Calculated properties

At the r2SCAN on HSE06 geometries level, a B-on-C substitution neighboring a Be-on-Si substitution in 4H-silicon carbide (4H polytype, charge 0, spin 1/2, on the hexagonal site of Si and the quasi-cubic site of C, about Cs symmetry, nucleus: C with 4 Si at 1.89 to 1.90 Å, 2.95 Å from the atom with the most spin, mean of 2 alike) (remark: this charge is never the stable one; probably depends on the cell's size) shows a net spin on the atom (in its Voronoi cell) of 0.029 electrons.

According to PBEsol on HSE06 geometries, a C-on-O substitution neighboring a Si-on-Hf substitution in m-hafnium dioxide (charge -1, spin 1/2, on the O site with 4 Hf at a mean 2.20 Å, about C1 symmetry, nucleus: Si with 3 O at 1.66 to 1.74 Å and 1 C at 1.85 Å, part of the defect, 1.85 Å from the atom with the most spin) (remark: this charge is never the stable one) has a net spin on the atom (in its Voronoi cell) of 0.003 electrons.

At the r2SCAN on HSE06 geometries level, a Cd-on-Ga substitution neighboring a F-on-N substitution in alpha-gallium(III) nitride (charge 0, spin 1/2, about C1 symmetry, nucleus: Cd with 3 N at 2.15 to 2.18 Å and 1 F at 2.36 Å, part of the defect, 3.13 Å from the atom with the most spin) (remark: this charge is never the stable one) shows a net spin on the atom (in its Voronoi cell) of 0.103 electrons.

According to DD-PBE0 on HSE06 geometries, a Si substitutional neighboring H in an interstitial position in alpha-germanium (at the measured lattice, charge 0, spin 1/2, about C3v symmetry, nucleus: Ge with 1 H at 1.74 Å and 3 Ge at 2.41 to 2.42 Å, with the most spin) (remark: this charge is never the stable one; probably depends on the cell's size) has a net spin on the atom (in its Voronoi cell) of 0.100 electrons.

According to HSE06, a Pt substitutional neighboring a S substitutional in diamond cubic silicon (charge +1, spin 1/2, about C1 symmetry, nucleus: Si with 4 Si at 2.35 to 2.36 Å, 5.94 Å from the atom with the most spin) has a net spin on the atom (in its Voronoi cell) of 0.033 electrons, a net s spin on the atom (in its PAW sphere) of 0.003 electrons, a net p spin on the atom (in its PAW sphere) of 0.013 electrons and a net d spin on the atom (in its PAW sphere) of 0.001 electrons.

According to r2SCAN on HSE06 geometries, a Ti-on-Ga substitution in zincblende gallium(III) phosphide (charge -1, spin 1, about Td symmetry, nucleus: Ti with 4 P at 2.45 Å, part of the defect and with the most spin) has a net spin on the atom (in its Voronoi cell) of 1.521 electrons.

At the PBEsol on HSE06 geometries level, a Sc-on-Hf substitution neighboring H in an interstitial position in ordered Hf<sub>0.5</sub>Zr<sub>0.5</sub>O<sub>2</sub> (Pc, monoclinic) (polar orthorhombic phase, Hf and Zr in alternate (001) planes, charge +1, spin 1/2, about C1 symmetry, nucleus: Sc with 7 O at 2.05 to 2.32 Å and 1 H at 2.28 Å, part of the defect, 2.15 Å from the atom with the most spin) shows a net spin on the atom (in its Voronoi cell) of -0.011 electrons.

According to HSE06, Hf on Al's site next to a vacancy of Al in theta-Al2O3 (C2/m) (charge 0, spin 1, on the Al site with 4 O at a mean 1.77 Å and the Al site with 4 O at a mean 1.77 Å, about Cs symmetry, nucleus: Hf with 6 O at 1.83 to 2.28 Å, part of the defect, 3.36 Å from the atom with the most spin) (remark: the ground state is unsure) has a net spin on the atom (in its Voronoi cell) of 0.000 electrons.

At the PBEsol on HSE06 geometries level, Sn on Si's site next to interstitial Cu in α-quartz SiO2 (P3221) (charge +2, spin 1/2, about C1 symmetry, nucleus: Cu with 4 O at 1.87 to 2.22 Å, part of the defect and with the most spin) shows a net spin on the atom (in its Voronoi cell) of 0.610 electrons.

At the HSE06 level, a B-on-Si substitution neighboring a B-on-Si substitution in tetragonal hafnium orthosilicate (I4<sub>1</sub>/amd, tetragonal) (charge -1, spin 1/2, about C1 symmetry, nucleus: Hf with 8 O at 2.08 to 2.37 Å, 2.32 Å from the atom with the most spin) (remark: this charge is never the stable one) shows a net spin on the atom (in its Voronoi cell) of -0.011 electrons, a net p spin on the atom (in its PAW sphere) of -0.001 electrons and a net d spin on the atom (in its PAW sphere) of -0.010 electrons.

According to PBEsol on HSE06 geometries, a Si-on-Y substitution neighboring a vacancy on the Y sublattice in cubic yttrium(III) oxide (charge -1, spin 1/2, on the Y site with 6 O at a mean 2.28 Å and the Y site with 6 O at a mean 2.28 Å, about C1 symmetry, nucleus: Y with 6 O at 2.19 to 2.53 Å, 2.19 Å from the atom with the most spin) (remark: this charge is never the stable one) has a net spin on the atom (in its Voronoi cell) of -0.014 electrons.

According to HSE06, a Ge-on-Zr substitution neighboring a Si-on-Zr substitution in monoclinic zirconium oxide (charge +1, spin 1/2, about C1 symmetry, nucleus: Zr with 7 O at 2.04 to 2.27 Å, 2.25 Å from the atom with the most spin) has a net spin on the atom (in its Voronoi cell) of -0.004 electrons, a net s spin on the atom (in its PAW sphere) of -0.001 electrons and a net d spin on the atom (in its PAW sphere) of -0.003 electrons.

At the r2SCAN on HSE06 geometries level, a Ru-on-Ti substitution in tetragonal strontium titanium oxide (I4/mcm, tetragonal) (charge +2, spin 1, about C1 symmetry, nucleus: Ti with 6 O at 1.88 to 2.01 Å, 3.93 Å from the atom with the most spin) (remark: some of the distortion may be the host's own) shows a net spin on the atom (in its Voronoi cell) of 0.003 electrons.

At the r2SCAN on HSE06 geometries level, a Mn-on-La substitution in hexagonal lanthanum(III) oxide (P-3m1, trigonal) (charge 0, spin 2, about C1 symmetry, nucleus: Mn with 4 O at 1.89 to 1.93 Å, part of the defect and with the most spin) shows a net spin on the atom (in its Voronoi cell) of 3.746 electrons.